| Formula | System | Functional | Remark | Vertical trap level above E_V of GaN, charge state +3 → +2 [eV] | Energy gained by relaxing the defect in charge state +2 from the geometry of charge state +3 [eV] | Vertical trap level above E_V of GaN, charge state +2 → +3 [eV] | Energy gained by relaxing the defect in charge state +3 from the geometry of charge state +2 [eV] | ΔQ (+3/+2) [amu^½ Å] |
|---|---|---|---|---|---|---|---|---|
| nitrogen vacancy near the interface of (11̄00)-oriented GaN with SiO₂ | depth 6.2 Å in GaN from interface 1, 4 Ga nearest neighbours | DFT-HSE06 | one site in one model; a metastable level; this method missed its lab check | 1.41 | 0.94 | -0.36 | 0.83 | 4.1 |